Formula	Case	Functional	Remark	Result
clean (111) surface of copper	inhibitor layer of tris(dimethylamino)(methyl)silane (bound by SiMe(NMe2)3 → SiC7H20N3* + ½ H2), 1.48 nm² cell	RPBE//r2SCAN+rVV10	r2SCAN+rVV10 missed its lab check on layers' densities and losses; the full layer is unfavourable at 200 °C and 100 Pa; this layer may not form	θ_sat, until sites run out or further molecules gain over 0.5 eV less than the first 2.0 molecules per nm²
bare Ru(0001)	inhibitor layer of phenol (bound by phenol → C6H5O* + ½ H2), 1.57 nm² cell	rev-vdW-DF2//r2SCAN+rVV10	r2SCAN+rVV10 missed its lab check on layers' densities and losses	θ_sat, until sites run out or further molecules gain over 2.0 eV less than the first 2.5 molecules per nm²
OH-terminated amorphous HfO₂ (6.7 OH nm⁻²)	inhibitor layer of pyridine (bound by pyridine → pyridine*), 1.19 nm² cell	ωB97M-V//r2SCAN+rVV10	r2SCAN+rVV10 missed its lab check on layers' densities and losses; one more molecule would fit; one patch of a glass that a learned potential made; this layer may not form	θ_sat, until sites run out or further molecules gain over 0.5 eV less than the first 0.8 molecules per nm²